r²SCAN gives orthorhombic Ca3Pd5In6 (Pmmn) a heat of formation of -0.69 eV/atom.
r2SCAN+rVV10 gives orthorhombic La4BiAs3 (Pmmm) a heat of formation of -1.67 eV/atom.
r²SCAN predicts that tetragonal Ba2SrRuO6 (I4/m) has a heat of formation of -2.35 eV/atom.
r²SCAN predicts that orthorhombic Mg5Pt6In (Immm) has a heat of formation of -0.86 eV/atom.
r2SCAN+U predicts that monoclinic Cs2PuI2Cl4 (C2/m) has a heat of formation of -1.99 eV/atom.
r²SCAN gives monoclinic TlCrGeS3 (P2_1/m) a heat of formation of -0.67 eV/atom.
r²SCAN gives A-type thulium oxyorthosilicate a heat of formation of -3.71 eV/atom.
r²SCAN gives cubic LaNi4Sn12 (Im-3) a heat of formation of -0.21 eV/atom.
r²SCAN gives tetragonal Sr2RhAu3Ga4 (P-4m2) a heat of formation of -0.65 eV/atom.
r²SCAN predicts that K2Ag4Se3 (C2/m) has a heat of formation of -0.63 eV/atom.
r2SCAN+U gives monoclinic SrCo2(HAsO4)(AsO4)(OH)·H2O (P2_1/c) a heat of formation of -1.62 eV/atom.
r²SCAN gives Cs2Al(NO3)5 (P3121) a heat of formation of -0.94 eV/atom.
r²SCAN gives orthorhombic RbPdNp2S4 (Cmcm) a heat of formation of -1.73 eV/atom.
r2SCAN+U predicts that triclinic Cd2Mn(PO4)2 (P-1) has a heat of formation of -2.21 eV/atom.
r²SCAN gives trigonal ZnRhF6 (P-31c) a heat of formation of -2.04 eV/atom.
r²SCAN predicts that NiBe (Pm-3m) has a heat of formation of -0.46 eV/atom.
r²SCAN gives Y3Zn2Al9 (Immm) a heat of formation of -0.40 eV/atom.
r²SCAN gives cubic Y7In (Fm-3m) a heat of formation of -0.07 eV/atom.
r²SCAN predicts that YPdF6 (P-1) has a heat of formation of -2.88 eV/atom.
r²SCAN predicts that tetragonal Pd9AuTe2 (P4/mmm) has a heat of formation of -0.17 eV/atom.
r²SCAN predicts that tetragonal La2Pd4GeP3 (P4mm) has a heat of formation of -1.05 eV/atom.
r2SCAN+rVV10 gives orthorhombic RbNa2Sn2Cl7 (Imm2) a heat of formation of -1.68 eV/atom.
r²SCAN gives orthorhombic La2MoTe3O12 (Pnma) a heat of formation of -2.18 eV/atom.
r²SCAN gives Pd5Se4 (P21/c) a heat of formation of -0.33 eV/atom.